Simulation summary

compound; space group; case; theory; remark; work function [eV]
monoclinic Ta4W4Mo3; C2/m, no. 12; (100) surface plane, 14.3 Å film; r2SCAN meta-GGA; -; 3.83
tetragonal Sr2IrN2; I4/mmm, no. 139; (001) surface plane, 6.2 Å film; GGA-PBEsol; -; 1.64
tetragonal Rh3CuGa4; I4/mmm, no. 139; (100) surface plane, 10.1 Å film; HSE06 hybrid DFT; -; 4.75
YAuCuSi2; -; slab cut parallel to the (100) plane, about 10 Å thick, with Ag for the outermost Au; vdW-DF3-opt2; -; 4.42
La4In3; R-3; (10-10) surface, 8.4 Å film; HSEsol; -; 3.17
tetragonal Mg2CuAl; P4mm, no. 99; (110) surface plane, 6.4 Å film; OFR2; -; 3.92
BaZn2Sb2; -; slab cut parallel to the (100) plane, about 13 Å thick (on the ordered crystal's own axes), with Cd for the outermost Zn; GGA-PBEsol; -; 3.84
HfSi2; -; (0001) film, about 11 Å thick; vdW-DF-cx; -; 3.68
tetragonal Zr4CuAs; P4/mcc, no. 124; (101) surface plane, 8.3 Å film; GGA-PBEsol; -; 3.59
rhombohedral LaIrAs2; R-3m, no. 166; (11-20) surface plane, 4.1 Å film; r2SCAN meta-GGA; -; 3.64
monoclinic Hf2TiC2; C2/m, no. 12; (001) surface plane, 17.6 Å film; BEEF-vdW; -; 3.11
Ti2TaSi6; C222; (001) surface, 19.6 Å film; optB86b-vdW; -; 4.02
TiRh8; I4/mmm; (110) surface, 11.4 Å film; GGA-PBEsol; -; 4.97
CaScSe2; -; slab cut parallel to the (100) plane, about 8 Å thick ({110} on the underlying cubic axes), with Sr for the outermost Ca; WC; -; 2.28
hexagonal ZrPo; P63/mmc, no. 194; (10-10) surface plane, 6.5 Å film; GGA-PBEsol; -; 3.65
V4Mo; R-3m; (0001) surface, 13.0 Å film; DFT-LDA; -; 4.06
tetragonal MnAlSi; P4/nmm, no. 129; (001) surface plane, 11.4 Å film; r2SCAN meta-GGA; -; 4.82
trigonal LiYCu2P2; P-3m1, no. 164; (10-10) surface plane, 3.4 Å film; GGA-PBEsol; -; 4.28
tetragonal TiTaIr2; P4/mmm, no. 123; (110) surface plane, 10.2 Å film; r2SCAN+SOC; -; 4.56
orthorhombic BaRu2Ge2; Fddd, no. 70; (010) surface plane, 10.5 Å film; GAM; -; 3.68
hexagonal MoRu2Co; P-6m2, no. 187; (11-20) surface plane, 8.1 Å film; WC; -; 3.97
Y6AlSb2; P-62m; (10-10) surface, 21.2 Å film; HSE06 hybrid DFT; -; 3.06
monoclinic Zr6C5O; C2/m, no. 12; (010) surface plane, 4.9 Å film; HSE06 hybrid DFT; -; 3.42
tetragonal YFeCrSi2; I-4m2, no. 119; (100) surface plane, 5.8 Å film; TASK; doubtful; 3.66